At the PBEsol on rescaled r2SCAN geometries level, a freestanding 0.62 nm (110) film of CoSi (cobalt monosilicide) [P2₁3] (Si-terminated 12-layer film, both faces cut 0.58 Å above the next Co/Si layer, one-sided ordered O adsorption of 3.7 atoms/nm² on top, at 300 K, conduction along [001]) (remark: not checked against measurements; functionals differ widely on its moments) shows a ballistic conductance normalised to width of 2.47 G₀/nm, a ballistic conductance normalised to cross-sectional area of 0.308 ×10¹⁵ S/m², a ballistic conductance per unit area normalised by its bulk value of 4.07, an electrical conductivity normalized to the bulk value for the same constant relaxation time of 3.03, a relative contribution of the majority spin channel to the total ballistic conductance of 52 % and a G_bal/G_bal,clean along the same crystal direction of 0.640. At the PBEsol on rescaled r2SCAN geometries level, a freestanding 2.91 nm (10-10) film of Cu₂Al₃ [P-3m1] (thickness 25 atomic layers, two Al-terminated surfaces, T = 300 K, I ∥ [0001]) (remark: not checked against measurements) shows a ballistic conductance normalised to width of 14.0 G₀/nm, a ballistic conductance normalised to cross-sectional area of 0.372 ×10¹⁵ S/m², a ballistic conductance per unit area normalised by its bulk value of 0.650 and an electrical conductivity normalized to the bulk value for the same constant relaxation time of 0.412. According to PBEsol + non-self-consistent spin-orbit coupling on rescaled r2SCAN geometries, a freestanding 2.99 nm (10-10) film of Pt₂Al₃ [P-3m1] (thickness 25 atomic layers, two Al-terminated surfaces, T = 300 K, I ∥ [1-210]) (remark: not checked against measurements) has a ballistic conductance per unit width for a Fermi level shift of -0.2 eV of 18.2 G₀/nm, a ballistic conductance per unit width for a Fermi level shift of -0.1 eV of 16.7 G₀/nm, a ballistic conductance per unit width for a Fermi level shift of +0.1 eV of 15.5 G₀/nm and a ballistic conductance per unit width for a Fermi level shift of +0.2 eV of 14.6 G₀/nm. At the DFT-r2SCAN level, a freestanding 2.2 nm (110) film of Os₂Al₃ [I4/mmm] (10-atomic-layer film with current flowing along [1-1-1] at 300 K) (remark: not checked against measurements) shows a ballistic conductance normalised to width of 8.67 G₀/nm, a ballistic conductance normalised to cross-sectional area of 0.306 ×10¹⁵ S/m², a ballistic conductance per unit area normalised by its bulk value of 1.02 and an electrical conductivity normalized to the bulk value for the same constant relaxation time of 0.671. According to PBEsol on rescaled r2SCAN geometries, a freestanding 0.47 nm (110) film of TaC (tantalum(IV) carbide) [Fm-3m] (3-atomic-layer film with current flowing along [001] at 300 K) (remark: not checked against measurements) has a ballistic conductance normalised to width of 3.88 G₀/nm, a ballistic conductance normalised to cross-sectional area of 0.639 ×10¹⁵ S/m², a ballistic conductance per unit area normalised by its bulk value of 0.672, an electrical conductivity normalized to the bulk value for the same constant relaxation time of 0.266 and a relative contribution of the majority spin channel to the total ballistic conductance of 48 %. According to DFT-r2SCAN, a free-standing 0.85 nm thick (110) film of OsAl [Pm-3m] (4 atomic layers, 300 K, current along [001]) (remark: not checked against measurements) has a ballistic conductance normalised to width of 11.6 G₀/nm, a ballistic conductance normalised to cross-sectional area of 1.06 ×10¹⁵ S/m², a ballistic conductance per unit area normalised by its bulk value of 0.840 and an electrical conductivity normalized to the bulk value for the same constant relaxation time of 0.653. According to DFT-r2SCAN, a freestanding 1.07 nm (001) film of TiSi₂ (titanium disilicide) [Cmcm] (6-atomic-layer film with current flowing along [1-10] at 300 K) (remark: not checked against measurements) has a ballistic conductance per unit width for a Fermi level shift of -0.2 eV of 5.57 G₀/nm, a ballistic conductance per unit width for a Fermi level shift of -0.1 eV of 4.78 G₀/nm, a ballistic conductance per unit width for a Fermi level shift of +0.1 eV of 3.32 G₀/nm and a ballistic conductance per unit width for a Fermi level shift of +0.2 eV of 3.05 G₀/nm. According to PBEsol on rescaled r2SCAN geometries, a freestanding 1.28 nm (0001) film of WC (tungsten monocarbide) [P-6m2] (9 atomic layers, W-terminated on both sides, ordered Cl adlayer of 6.8 atoms/nm² on the top surface, T = 300 K, transport along [11-20]) (remark: not checked against measurements; the adsorbed atoms are so close that they probably repel and overlap) has a ballistic conductance per unit width for a Fermi level shift of -0.2 eV of 5.72 G₀/nm, a ballistic conductance per unit width for a Fermi level shift of -0.1 eV of 5.93 G₀/nm, a ballistic conductance per unit width for a Fermi level shift of +0.1 eV of 6.21 G₀/nm and a ballistic conductance per unit width for a Fermi level shift of +0.2 eV of 6.70 G₀/nm.